Calculations on orthorhombic BeSiP₂ (Pmc2₁, No. 26) with G0W0 from r2SCAN yield a calculated lowest direct energy gap at the G0W0 level including spin–orbit interaction of 2.15 eV and a calculated ΔEg (direct minus fundamental, SOC-corrected G0W0) of 0.35 eV. Calculations on monoclinic ordered Sr₄BeGe₀.₅Si₂.₅O₁₄B₂ (P2, No. 3) with G0W0 from r2SCAN (with r2SCAN's spin-orbit coupling added) yield a calculated lowest direct energy gap at the G0W0 level including spin–orbit interaction of 7.64 eV and a calculated ΔEg (direct minus fundamental, SOC-corrected G0W0) of 0.07 eV. With G0W0 from r2SCAN, we obtain for Si2O(BO3)2 (C2) a calculated lowest direct energy gap at the G0W0 level including spin–orbit interaction of 9.66 eV and a calculated ΔEg (direct minus fundamental, SOC-corrected G0W0) of 0.07 eV. Calculations on SrIn2AsP (P21/m) with G0W0 from r2SCAN (with r2SCAN's spin-orbit coupling added) yield a calculated lowest direct energy gap at the G0W0 level including spin–orbit interaction of 0.92 eV and a calculated ΔEg (direct minus fundamental, SOC-corrected G0W0) of 0.00 eV. With G0W0 from r2SCAN (with r2SCAN's spin-orbit coupling added), we obtain for monoclinic ScGa₂RhO₆ (Cm, No. 8) a calculated lowest direct energy gap at the G0W0 level including spin–orbit interaction of 3.40 eV and a calculated ΔEg (direct minus fundamental, SOC-corrected G0W0) of 0.11 eV. With G0W0 from r2SCAN, we obtain for orthorhombic MgP₂ (Pna2₁, No. 33) a calculated lowest direct energy gap at the G0W0 level including spin–orbit interaction of 2.56 eV and a calculated ΔEg (direct minus fundamental, SOC-corrected G0W0) of 0.26 eV. With G0W0 from r2SCAN (with r2SCAN's spin-orbit coupling added), we obtain for cubic PtGeS (P2₁3, No. 198) a calculated lowest direct energy gap at the G0W0 level including spin–orbit interaction of 1.83 eV and a calculated ΔEg (direct minus fundamental, SOC-corrected G0W0) of 0.30 eV. Calculations on tetragonal LaSbS₄ (I4₁/a, No. 88) with G0W0 from r2SCAN (with r2SCAN's spin-orbit coupling added) yield a calculated lowest direct energy gap at the G0W0 level including spin–orbit interaction of 1.94 eV and a calculated ΔEg (direct minus fundamental, SOC-corrected G0W0) of 0.30 eV.